Calculated properties

Mg$_{4}$CuGa$_{5}$ in I4, #79 by r²SCAN => C$_{abs}$/V of a small sphere in water (400–700 nm) 8.4 μm²/μm³, C$_{abs}$/V of a small sphere in water (700–1350 nm) 3.2 μm²/μm³
CeScS$_{3}$ in Pnma, #62 by HSE => theoretical minimum direct band gap 2.82 eV
Y$_{7}$C$_{3}$OI$_{6}$ in Pmma, #51 by r²SCAN+rVV10 => principal EFG component V$_{zz}$ at the O site -1.32 ×10²¹ V/m², asymmetry parameter η of the O EFG tensor 0.27, magnitude of the O quadrupole coupling constant 0.819 MHz, max. NQR freq. (O) 0.242 MHz
ordered Hf$_{0.5}$Zr$_{0.5}$NiCuIn in P$\bar{4}$m2, #115 by r²SCAN => mean Bader charge on hafnium atoms 1.50 e, mean Bader charge on zirconium atoms 1.47 e, mean Bader charge on nickel atoms -0.88 e, mean Bader charge on copper atoms -0.58 e, mean Bader charge on indium atoms -0.03 e